Calculated properties

r²SCAN gives Nb5Si3 (pentaniobium trisilicide) (space group I4/mcm, no. 140) (at T = 300 K) (remark: metallic, and in good metals electrons carry most of the heat; the lattice part leaves out scattering by electrons, so may be too high) an electronic thermal conductivity from the Wiedemann–Franz law at room temperature of 29 W/m-K, a κL along a of 29 W/m-K, a b-axis lattice thermal conductivity of 29 W/m-K and a κph ∥ c of 27 W/m-K.

r²SCAN gives Hf3Ge2 (space group P4/mbm, no. 127) (at T = 300 K) (remark: metallic, and in good metals electrons carry most of the heat; the lattice part leaves out scattering by electrons, so may be too high) an electronic thermal conductivity from the Wiedemann–Franz law at room temperature of 16 W/m-K, a lattice thermal conductivity κL of 12 W/m-K, an isotope-pure lattice thermal conductivity (LTC) of 12 W/m-K, a phonon thermal conductivity for a grain size of 100 nm of 6.5 W/m-K, a phonon thermal diffusivity Dph of 5.6 mm²/s, an isochoric volumetric heat capacity of 2.11 MJ/(m³ K) and a mode-heat-capacity-weighted average anharmonic linewidth as a percentage of frequency of 0.43.

r²SCAN predicts that Ti7Ga2O6 (space group C2/m, no. 12) (at T = 300 K) (remark: metallic, and in good metals electrons carry most of the heat; the lattice part leaves out scattering by electrons, so may be too high) has an electronic thermal conductivity from the Wiedemann–Franz law at room temperature of 6.8 W/m-K, a lattice thermal conductivity κL of 11 W/m-K, an isotope-pure lattice thermal conductivity (LTC) of 11 W/m-K, a phonon thermal conductivity for a grain size of 100 nm of 6.8 W/m-K, a phonon thermal diffusivity Dph of 3.8 mm²/s, an isochoric volumetric heat capacity of 2.82 MJ/(m³ K) and a mode-heat-capacity-weighted average anharmonic linewidth as a percentage of frequency of 0.78.

r²SCAN gives RhIn3 (space group P42/mnm) (at 300 K) (remark: metallic, and in good metals electrons carry most of the heat; the lattice part leaves out scattering by electrons, so may be too high) an electronic thermal conductivity from the Wiedemann–Franz law at room temperature of 10 W/m-K, a κL along a of 1.2 W/m-K, a b-axis lattice thermal conductivity of 1.2 W/m-K and a κph ∥ c of 0.85 W/m-K.

r2SCAN+rVV10 predicts that 1T-TiTe2 (space group P-3m1) (at 300 K) (remark: metallic, and in good metals electrons carry most of the heat; the lattice part leaves out scattering by electrons, so may be too high) has a r²SCAN Wiedemann-Franz electronic thermal conductivity κel at room temperature of 8.3 W/m-K, a κL along a of 12 W/m-K, a b-axis lattice thermal conductivity of 12 W/m-K and a κph ∥ c of 1.8 W/m-K.

r²SCAN predicts that IrAl3 (space group P63/mmc) (at 300 K) (remark: metallic, and in good metals electrons carry most of the heat; the lattice part leaves out scattering by electrons, so may be too high) has an electronic thermal conductivity from the Wiedemann–Franz law at room temperature of 28 W/m-K, a κL along a of 5.0 W/m-K, a b-axis lattice thermal conductivity of 5.0 W/m-K and a κph ∥ c of 5.6 W/m-K.

r²SCAN gives CoV3 (space group Pm-3n, no. 223) (at T = 300 K) (remark: metallic, and in good metals electrons carry most of the heat; the lattice part leaves out scattering by electrons, so may be too high) an electronic thermal conductivity from the Wiedemann–Franz law at room temperature of 31 W/m-K, a lattice thermal conductivity κL of 87 W/m-K, an isotope-pure lattice thermal conductivity (LTC) of 87 W/m-K, a phonon thermal conductivity for a grain size of 100 nm of 45 W/m-K, a phonon thermal diffusivity Dph of 29 mm²/s, an isochoric volumetric heat capacity of 3.03 MJ/(m³ K) and a mode-heat-capacity-weighted average anharmonic linewidth as a percentage of frequency of 0.11.

r²SCAN gives Ru7Mo (space group P-6m2, no. 187) (at T = 300 K) (remark: metallic, and in good metals electrons carry most of the heat; the lattice part leaves out scattering by electrons, so may be too high) an electronic thermal conductivity from the Wiedemann–Franz law at room temperature of 56 W/m-K, a κL along a of 25 W/m-K, a b-axis lattice thermal conductivity of 25 W/m-K and a κph ∥ c of 34 W/m-K.

r²SCAN predicts that delta′-dititanium nitride (at T = 300 K) (remark: metallic, and in good metals electrons carry most of the heat; the lattice part leaves out scattering by electrons, so may be too high) has an electronic thermal conductivity from the Wiedemann–Franz law at room temperature of 19 W/m-K, a κL along a in a single 100 nm grain of 24 W/m-K, a lattice thermal conductivity along the b axis within a single 100 nm grain of 24 W/m-K and a κL ∥ c (within one 100 nm grain) of 17 W/m-K.

r²SCAN predicts that Hf3Si2 (space group P4/mbm) (at 300 K) (remark: metallic, and in good metals electrons carry most of the heat; the lattice part leaves out scattering by electrons, so may be too high) has an electronic thermal conductivity from the Wiedemann–Franz law at room temperature of 21 W/m-K, a lattice thermal conductivity κL of 34 W/m-K, an isotope-pure lattice thermal conductivity (LTC) of 41 W/m-K, a phonon thermal conductivity for a grain size of 100 nm of 14 W/m-K, a phonon thermal diffusivity Dph of 16 mm²/s, an isochoric volumetric heat capacity of 2.10 MJ/(m³ K) and a mode-heat-capacity-weighted average anharmonic linewidth as a percentage of frequency of 0.16.

Experiment gives AlTi2C (P63/mmc) a thermal conductivity of 27 W/(m K) (ceramic). r²SCAN gives AlTi2C MAX phase (space group P6_3/mmc, no. 194) (at T = 300 K) (remark: metallic, and in good metals electrons carry most of the heat; the lattice part leaves out scattering by electrons, so may be too high) an electronic thermal conductivity from the Wiedemann–Franz law at room temperature of 65 W/m-K, a lattice thermal conductivity κL of 30 W/m-K, an isotope-pure lattice thermal conductivity (LTC) of 33 W/m-K, a phonon thermal conductivity for a grain size of 100 nm of 18 W/m-K, a phonon thermal diffusivity Dph of 13 mm²/s, an isochoric volumetric heat capacity of 2.33 MJ/(m³ K) and a mode-heat-capacity-weighted average anharmonic linewidth as a percentage of frequency of 0.43.

r²SCAN predicts that Al6Fe (space group Cmcm, no. 63) (at T = 300 K) (remark: metallic, and in good metals electrons carry most of the heat; the lattice part leaves out scattering by electrons, so may be too high) has an electronic thermal conductivity from the Wiedemann–Franz law at room temperature of 18 W/m-K, a lattice thermal conductivity κL of 4.2 W/m-K, an isotope-pure lattice thermal conductivity (LTC) of 4.2 W/m-K, a phonon thermal conductivity for a grain size of 100 nm of 3.4 W/m-K, a phonon thermal diffusivity Dph of 1.7 mm²/s, an isochoric volumetric heat capacity of 2.47 MJ/(m³ K) and a mode-heat-capacity-weighted average anharmonic linewidth as a percentage of frequency of 2.6.

r²SCAN predicts that beta-molybdenum digermanide (space group I4/mmm, no. 139) (at T = 300 K) (remark: metallic, and in good metals electrons carry most of the heat; the lattice part leaves out scattering by electrons, so may be too high) has an electronic thermal conductivity from the Wiedemann–Franz law at room temperature of 27 W/m-K, a lattice thermal conductivity κL of 21 W/m-K, an isotope-pure lattice thermal conductivity (LTC) of 32 W/m-K, a phonon thermal conductivity for a grain size of 100 nm of 15 W/m-K, a phonon thermal diffusivity Dph of 8.2 mm²/s, an isochoric volumetric heat capacity of 2.57 MJ/(m³ K) and a mode-heat-capacity-weighted average anharmonic linewidth as a percentage of frequency of 0.36.

r²SCAN gives Ti4GeSi7 (space group I212121) (at 300 K) (remark: metallic, and in good metals electrons carry most of the heat; the lattice part leaves out scattering by electrons, so may be too high) an electronic thermal conductivity from the Wiedemann–Franz law at room temperature of 52 W/m-K, a κL along a of 11 W/m-K, a b-axis lattice thermal conductivity of 14 W/m-K and a κph ∥ c of 10 W/m-K.

r²SCAN gives D022 Ni3V (space group I4/mmm, no. 139) (at T = 300 K) (remark: metallic, and in good metals electrons carry most of the heat; the lattice part leaves out scattering by electrons, so may be too high) an electronic thermal conductivity from the Wiedemann–Franz law at room temperature of 54 W/m-K, a lattice thermal conductivity κL of 24 W/m-K, an isotope-pure lattice thermal conductivity (LTC) of 27 W/m-K, a phonon thermal conductivity for a grain size of 100 nm of 18 W/m-K, a phonon thermal diffusivity Dph of 6.8 mm²/s, an isochoric volumetric heat capacity of 3.49 MJ/(m³ K) and a mode-heat-capacity-weighted average anharmonic linewidth as a percentage of frequency of 0.49.

r²SCAN predicts that Mn2Ga5 (space group P4/mbm) (at 300 K) (remark: metallic, and in good metals electrons carry most of the heat; the lattice part leaves out scattering by electrons, so may be too high) has an electronic thermal conductivity at room temperature from the Wiedemann–Franz law (PBEsol) of 21 W/m-K, a κL along a of 3.2 W/m-K, a b-axis lattice thermal conductivity of 3.2 W/m-K and a κph ∥ c of 9.1 W/m-K.

r²SCAN gives TaTi7N8 (space group Fm-3m, no. 225) (at T = 300 K) (remark: metallic, and in good metals electrons carry most of the heat; the lattice part leaves out scattering by electrons, so may be too high) an electronic thermal conductivity from the Wiedemann–Franz law at room temperature of 35 W/m-K, a lattice thermal conductivity κL of 19 W/m-K, an isotope-pure lattice thermal conductivity (LTC) of 21 W/m-K, a phonon thermal conductivity for a grain size of 100 nm of 11 W/m-K, a phonon thermal diffusivity Dph of 5.8 mm²/s, an isochoric volumetric heat capacity of 3.22 MJ/(m³ K) and a mode-heat-capacity-weighted average anharmonic linewidth as a percentage of frequency of 1.2.

r²SCAN gives PtMn3 (space group P-4m2, no. 115) (at T = 300 K) (remark: metallic, and in good metals electrons carry most of the heat; the lattice part leaves out scattering by electrons, so may be too high) an electronic thermal conductivity at room temperature from the Wiedemann–Franz law (PBEsol) of 8.2 W/m-K, a lattice thermal conductivity κL of 6.7 W/m-K, an isotope-pure lattice thermal conductivity (LTC) of 6.8 W/m-K, a phonon thermal conductivity for a grain size of 100 nm of 5.3 W/m-K, a phonon thermal diffusivity Dph of 2.5 mm²/s, an isochoric volumetric heat capacity of 2.68 MJ/(m³ K) and a mode-heat-capacity-weighted average anharmonic linewidth as a percentage of frequency of 1.3.

r²SCAN gives Mo3B2 (space group P4/mbm, no. 127) (at T = 300 K) (remark: metallic, and in good metals electrons carry most of the heat; the lattice part leaves out scattering by electrons, so may be too high) an electronic thermal conductivity from the Wiedemann–Franz law at room temperature of 34 W/m-K, a κL along a of 30 W/m-K, a b-axis lattice thermal conductivity of 30 W/m-K and a κph ∥ c of 35 W/m-K.

r²SCAN predicts that MnB4 (manganese tetraboride) (space group Pnnm, no. 58) (at T = 300 K) (remark: metallic, and in good metals electrons carry most of the heat; the lattice part leaves out scattering by electrons, so may be too high) has an electronic thermal conductivity at room temperature from the Wiedemann–Franz law (PBEsol) of 20 W/m-K, a κL along a of 61 W/m-K, a b-axis lattice thermal conductivity of 83 W/m-K and a κph ∥ c of 68 W/m-K.

r²SCAN predicts that Ti6Ge5 (space group Ibam, no. 72) (at T = 300 K) (remark: metallic, and in good metals electrons carry most of the heat; the lattice part leaves out scattering by electrons, so may be too high) has an electronic thermal conductivity from the Wiedemann–Franz law at room temperature of 4.2 W/m-K, a κL along a of 6.5 W/m-K, a b-axis lattice thermal conductivity of 4.8 W/m-K and a κph ∥ c of 6.5 W/m-K.

r²SCAN gives HfGe2 (space group Cmcm) (at 300 K) (remark: metallic, and in good metals electrons carry most of the heat; the lattice part leaves out scattering by electrons, so may be too high) an electronic thermal conductivity from the Wiedemann–Franz law at room temperature of 28 W/m-K, a lattice thermal conductivity κL of 12 W/m-K, an isotope-pure lattice thermal conductivity (LTC) of 13 W/m-K, a phonon thermal conductivity for a grain size of 100 nm of 8.4 W/m-K, a phonon thermal diffusivity Dph of 5.5 mm²/s, an isochoric volumetric heat capacity of 2.21 MJ/(m³ K) and a mode-heat-capacity-weighted average anharmonic linewidth as a percentage of frequency of 0.71.

r²SCAN gives L12-ordered AgCu3 (at T = 300 K) (remark: metallic, and in good metals electrons carry most of the heat; the lattice part leaves out scattering by electrons, so may be too high) an electronic thermal conductivity from the Wiedemann–Franz law at room temperature of 290 W/m-K, a lattice thermal conductivity κL of 3.9 W/m-K, an isotope-pure lattice thermal conductivity (LTC) of 3.9 W/m-K, a phonon thermal conductivity for a grain size of 100 nm of 3.2 W/m-K, a phonon thermal diffusivity Dph of 1.3 mm²/s, an isochoric volumetric heat capacity of 3.06 MJ/(m³ K) and a mode-heat-capacity-weighted average anharmonic linewidth as a percentage of frequency of 3.4.

Experimentally, Mn3B4 (Immm) has a thermal conductivity of 8.58 W/(m K) and a thermal conductivity of 8.6 W/(m K). r²SCAN predicts that Mn3B4 (space group Immm, no. 71) (at T = 300 K) (remark: metallic, and in good metals electrons carry most of the heat; the lattice part leaves out scattering by electrons, so may be too high) has an electronic thermal conductivity at room temperature from the Wiedemann–Franz law (PBEsol) of 22 W/m-K, a κL along a of 72 W/m-K, a b-axis lattice thermal conductivity of 57 W/m-K and a κph ∥ c of 50 W/m-K.

r²SCAN predicts that NiAs-type CuSn (space group P63/mmc) (at 300 K) (remark: metallic, and in good metals electrons carry most of the heat; the lattice part leaves out scattering by electrons, so may be too high) has an electronic thermal conductivity from the Wiedemann–Franz law at room temperature of 120 W/m-K, a κL along a of 4.2 W/m-K, a b-axis lattice thermal conductivity of 4.2 W/m-K and a κph ∥ c of 5.0 W/m-K.

r²SCAN gives Al3FeSi2 (space group Pbcn, no. 60) (at T = 300 K) (remark: metallic, and in good metals electrons carry most of the heat; the lattice part leaves out scattering by electrons, so may be too high) an electronic thermal conductivity from the Wiedemann–Franz law at room temperature of 9.9 W/m-K, a lattice thermal conductivity κL of 5.9 W/m-K, an isotope-pure lattice thermal conductivity (LTC) of 6.0 W/m-K, a phonon thermal conductivity for a grain size of 100 nm of 4.1 W/m-K, a phonon thermal diffusivity Dph of 2.4 mm²/s, an isochoric volumetric heat capacity of 2.50 MJ/(m³ K) and a mode-heat-capacity-weighted average anharmonic linewidth as a percentage of frequency of 1.6.

r²SCAN gives L10 manganese aluminum (at T = 300 K) (remark: metallic, and in good metals electrons carry most of the heat; the lattice part leaves out scattering by electrons, so may be too high) an electronic thermal conductivity at room temperature from the Wiedemann–Franz law (PBEsol) of 52 W/m-K, a κL along a in a single 100 nm grain of 21 W/m-K, a lattice thermal conductivity along the b axis within a single 100 nm grain of 21 W/m-K and a κL ∥ c (within one 100 nm grain) of 19 W/m-K.

r²SCAN predicts that Pd7Se4 (space group P21212) (at 300 K) (remark: metallic, and in good metals electrons carry most of the heat; the lattice part leaves out scattering by electrons, so may be too high) has an electronic thermal conductivity from the Wiedemann–Franz law at room temperature of 7.9 W/m-K, a κL along a in a single 100 nm grain of 1.0 W/m-K, a lattice thermal conductivity along the b axis within a single 100 nm grain of 1.2 W/m-K and a κL ∥ c (within one 100 nm grain) of 1.5 W/m-K.

As measured, ZrB2 (P6/mmm) has a thermal conductivity of 57.9 W/(m K) (300 K). r²SCAN gives AlB2-type zirconium diboride (space group P6/mmm, no. 191) (at T = 300 K) (remark: metallic, and in good metals electrons carry most of the heat; the lattice part leaves out scattering by electrons, so may be too high) an electronic thermal conductivity from the Wiedemann–Franz law at room temperature of 140 W/m-K, a lattice thermal conductivity κL of 90 W/m-K, an isotope-pure lattice thermal conductivity (LTC) of 130 W/m-K, a phonon thermal conductivity for a grain size of 100 nm of 31 W/m-K, a phonon thermal diffusivity Dph of 35 mm²/s, an isochoric volumetric heat capacity of 2.59 MJ/(m³ K) and a mode-heat-capacity-weighted average anharmonic linewidth as a percentage of frequency of 0.30.

In experiments on Re (P63/mmc), the thermal conductivity is 47.9 W/(m K) (hcp, 300 K) and the thermal conductivity is 48.1 W/(m K) (hcp, 293 K). r²SCAN gives hcp rhenium (space group P6_3/mmc, no. 194) (at T = 300 K) (remark: metallic, and in good metals electrons carry most of the heat; the lattice part leaves out scattering by electrons, so may be too high) an electronic thermal conductivity from the Wiedemann–Franz law at room temperature of 49 W/m-K, a κL along a of 48 W/m-K, a b-axis lattice thermal conductivity of 48 W/m-K and a κph ∥ c of 69 W/m-K.

r²SCAN gives orthorhombic NbSrO3 (at T = 300 K) (remark: metallic, and in good metals electrons carry most of the heat; the lattice part leaves out scattering by electrons, so may be too high) an electronic thermal conductivity from the Wiedemann–Franz law at room temperature of 67 W/m-K, a κL along a in a single 100 nm grain of 4.1 W/m-K, a lattice thermal conductivity along the b axis within a single 100 nm grain of 4.0 W/m-K and a κL ∥ c (within one 100 nm grain) of 3.9 W/m-K.

In experiments on Ti3SiC2 (P63/mmc), the thermal conductivity is 43 W/(m K) (ceramic, approximate typical value). r²SCAN predicts that Ti3SiC2 (space group P63/mmc) (at 300 K) (remark: metallic, and in good metals electrons carry most of the heat; the lattice part leaves out scattering by electrons, so may be too high) has an electronic thermal conductivity from the Wiedemann–Franz law at room temperature of 39 W/m-K, a κL along a of 22 W/m-K, a b-axis lattice thermal conductivity of 22 W/m-K and a κph ∥ c of 15 W/m-K.